Simulation summary

bare amorphous Al2O3, C atom (bonded to H and 2 C; C-C 1.38 to 1.39 Å; one of 2 alike) of intact adsorbed pyridine, coverage 0.90 per nm² | r2SCAN ΔSCF on r2SCAN+rVV10 geometries (remark: one small patch, and a learned potential made the glass; a bond of the surface opens; less sure, as electrons probably drifted into a level that the hole pulls down) | C 1s core ionization energy (relative to the vacuum level of the surface with no adsorbate, calibrated using one experimental peak): 292.01 eV
hydroxylated monoclinic HfO2(-111), with 2.3 terminal OH and 2.3 bridging OH per nm², C atom (in C11H19O2; bonded to O and 2 C; one of 2 alike) of reacted 2,2,6,6-tetramethyl-3,5-heptanedione (enol) (split into C11H19O2 (on Hf) and H (on O)), coverage 0.57 per nm² | HSE06 ΔSCF on r2SCAN+rVV10 geometries (remark: its lab check passed, but had no case like this; other products may be lower) | C 1s core ionization energy (relative to the vacuum level of the surface with no adsorbate, calibrated using one experimental peak): 292.12 eV
(101) facet of SiO₂ in the α-cristobalite phase capped with 4.9 F per nm², C atom (bonded to 3 H and C; one of 2 alike) of intact adsorbed AlMe2(OiPr), coverage 0.61 per nm² | HSE06 ΔSCF on r2SCAN+rVV10 geometries (remark: its lab check passed, but had no case like this) | C 1s core ionization energy (relative to the vacuum level of the surface with no adsorbate, calibrated using one experimental peak): 291.20 eV